{"compound": "SnP2H8Br6", "space_group": "Fm-3m", "method": "HSE06", "theoretical energy band gap [eV]": 2.4}
{"compound": "Hf5SnGe2", "space_group": "I4/mcm", "method": "r2SCAN", "average Hf Bader charge [e]": 1.04, "average Sn Bader charge [e]": -1.83, "average Ge Bader charge [e]": -1.70}
{"compound": "NaPbIn2I6", "space_group": "R3", "method": "r²SCAN+rVV10", "worst-axis ρ_0λ [×10⁻¹⁶ Ω m²]": 156}
{"compound": "LaYRuPd", "space_group": "F-43m", "method": "r2SCAN", "La-5d N(E_F) per eV per La atom": 0.41, "La-4f N(E_F) per eV per La atom": 0.042, "Y-4d N(E_F) per eV per Y atom": 0.42, "Ru-4d N(E_F) per eV per Ru atom": 0.66, "Pd-4d N(E_F) per eV per Pd atom": 0.31}
{"compound": "V4MnRh5", "space_group": "P4/mmm", "method": "r2SCAN", "shortest V–Rh distance [Å]": 2.57, "shortest Mn–Rh distance [Å]": 2.71}
{"compound": "U6Mn", "space_group": "I4/mcm", "method": "r2SCAN", "net spin moment [μB per atom]": 0.3}
{"compound": "CoRh4Al5", "space_group": "P4/mmm", "method": "r2SCAN", "plasma frequency ω_p [eV]": 4.18, "RMS Fermi velocity [×10⁵ m/s]": 6.37, "λ × ρ_0 [×10⁻¹⁶ Ω m²]": 20.3, "min. plasma freq. [eV]": 3.60, "ω_p,max [eV]": 4.44, "resistivity–mean free path product along the best axis [×10⁻¹⁶ Ω m²]": 17.7}
{"compound": "LaFe2Al8", "space_group": "Pbam", "method": "r2SCAN", "shear elastic modulus [GPa]": 76.4, "Young modulus [GPa]": 181, "Poisson's ratio": 0.19, "density ρ [g cm⁻³]": 4.24, "K [GPa]": 96.5, "universal elastic anisotropy (A_U)": 0.08}
{"compound": "La3GeSb", "space_group": "Cmcm", "method": "r²SCAN+rVV10", "magnetization [T]": 0.074, "degree of spin polarisation at the Fermi energy [%]": 0.0}
{"compound": "Ba2NdNbO6", "space_group": "Fm-3m", "method": "r2SCAN", "enthalpy of formation [eV per atom]": -3.3}
{"compound": "thortveitite-type Cu2As2O7", "method": "r2SCAN", "bulk-to-shear modulus ratio": 2.15, "longitudinal wave speed c_L [km/s]": 5.39, "transverse sound velocity [km/s]": 2.89, "mean sound speed [km/s]": 3.22, "Debye temperature θ_D [K]": 415, "minimum phonon thermal conductivity [W m-1 K-1]": 1.2}
{"compound": "ScNpO4", "space_group": "Cmmm", "method": "HSE06", "theoretical energy band gap [eV]": 3.2}
{"compound": "NbIrZn2", "space_group": "Pmmn", "method": "r2SCAN", "Bader volume averaged over Nb sites [Å³]": 13.7, "Bader volume averaged over Ir sites [Å³]": 21.4, "Bader volume averaged over Zn sites [Å³]": 12.9}
{"compound": "Sc2TiCo5B2", "space_group": "P4/mbm", "method": "r2SCAN", "K [GPa]": 173}
{"compound": "Ta4Fe3", "space_group": "P6/mmm", "method": "r2SCAN", "plasma frequency ω_p [eV]": 3.98, "RMS Fermi velocity [×10⁵ m/s]": 3.60, "λ × ρ_0 [×10⁻¹⁶ Ω m²]": 12.0, "min. plasma freq. [eV]": 3.53, "ω_p,max [eV]": 4.76, "resistivity–mean free path product along the best axis [×10⁻¹⁶ Ω m²]": 8.44}
{"compound": "Y6GeTe5", "space_group": "C2/m", "method": "r²SCAN+rVV10", "Bader volume averaged over Y sites [Å³]": 17.1, "Bader volume averaged over Ge sites [Å³]": 35.9, "Bader volume averaged over Te sites [Å³]": 40.7}
{"compound": "CaPd2P2", "space_group": "I4/mmm", "method": "r2SCAN", "Ca-site V_zz [×10²¹ V/m²]": -0.58, "quadrupole asymmetry parameter for calcium": 0.00, "modulus of the calcium nuclear quadrupole coupling e²Qq/h [MHz]": 0.570, "position of the highest-frequency peak in the calcium NQR spectrum [MHz]": 0.122, "P-site V_zz [×10²¹ V/m²]": 4.16, "quadrupole asymmetry parameter for phosphorus": 0.00}
{"compound": "BaPd3As2", "space_group": "C2/m", "method": "r2SCAN", "worst-axis ρ_0λ [×10⁻¹⁶ Ω m²]": 33.4}
{"compound": "Ba5TiN4F2", "space_group": "Amm2", "method": "r²SCAN with spin–orbit coupling", "valence-band spin splitting [meV]": 9, "k-linear spin-splitting coefficient of the valence band [eV Å]": 0.07, "energy separation of the spin-split conduction bands [meV]": 0.00}
{"compound": "SbAsTe3", "space_group": "C2/m", "method": "r²SCAN+rVV10", "average Sb Bader charge [e]": 0.62, "average As Bader charge [e]": 0.12, "average Te Bader charge [e]": -0.25}
{"compound": "Cs2TlTiOF5", "space_group": "I4mm", "method": "r²SCAN shifted to the HSE06 gap", "photon energy hν at the 1 per micron onset of direct absorption [eV]": 5.83, "theoretical excess of the optical onset over the energy gap [eV]": 0.75, "photon energy hν at the 10 per micron onset of direct absorption [eV]": 6.59, "direct optical absorption coefficient α at λ = 589 nm [per μm]": 0.00, "photovoltaic efficiency limit of a 0.5 μm film from direct optical transitions [%]": 0.0}
{"compound": "FeNi4Pt7", "space_group": "P-1", "method": "r2SCAN", "volume per atom [A^3/atom]": 14}
{"compound": "Mg2NbPd9", "space_group": "P4/mmm", "method": "r2SCAN", "enthalpy of formation [eV per atom]": -0.5}
{"compound": "rhombohedral Mn5Al8", "method": "r2SCAN", "Bader volume averaged over Mn sites [Å³]": 16.0, "Bader volume averaged over Al sites [Å³]": 13.5}